Computed values

MACE-MPA-0 (machine-learned potential) run on MgBePH [P3m1] finished: lowest zone-centre optic mode frequency (negative when imaginary) = 140.9 cm⁻¹
DFT-PBEsol run on Sr2Ag2NiO2Se2 [I4/mmm] finished: lowest zone-centre optic mode frequency (negative when imaginary) = 45.47 cm⁻¹
PET-MAD-S 1.6 (machine-learned potential) run on RuCu3 [Cmmm] finished: lowest zone-centre optic mode frequency (negative when imaginary) = 84.84 cm⁻¹
DFT-r2SCAN run on Ga3PSb2 [P3m1], +1.5% shear strain between [0001] and [11-20] finished: lowest zone-centre optic mode frequency (negative when imaginary) = 44.06 cm⁻¹
PET-OMat-S (machine-learned potential) run on BaAu2Bi2 [P21/m], on the lattice of BaAu2Sb2 finished: lowest zone-centre optic mode frequency (negative when imaginary) = 29.41 cm⁻¹
DFT-r2SCAN run on LaLuCu2O2Se2 [P4mm], -2.4% uniaxial strain along [100] finished: lowest zone-centre optic mode frequency (negative when imaginary) = 48.92 cm⁻¹, relative permittivity εr (electronic contribution, averaged over directions) = 7.311, directionally averaged long-wavelength refractive index = 2.704
DFT-HSE06 run on silver phosphate (Ag3PO4) [P-3m1] finished: lowest zone-centre optic mode frequency (negative when imaginary) = 24.53 cm⁻¹
DFT-PBEsol run on NiSn [P6_3/mmc], on the lattice of AuSn finished: lowest zone-centre optic mode frequency (negative when imaginary) = 54.98 cm⁻¹
DFT-r2SCAN run on Cu2NiSiS3Te [Cm] finished: lowest zone-centre optic mode frequency (negative when imaginary) = 78.81 cm⁻¹
DFT-r2SCAN run on AgCuIn2Te4 [I-42m], +1% biaxial strain in the (001) plane finished: lowest zone-centre optic mode frequency (negative when imaginary) = 37.88 cm⁻¹
PET-OMat-S (machine-learned potential) run on tetragonal silver indium selenide, +1.5% biaxial strain in the (110) plane, other dimensions held finished: lowest zone-centre optic mode frequency (negative when imaginary) = 30.96 cm⁻¹
Hartree-Fock run on TlCd2BO3BrCl [R3] finished: lowest zone-centre optic mode frequency (negative when imaginary) = 19.88 cm⁻¹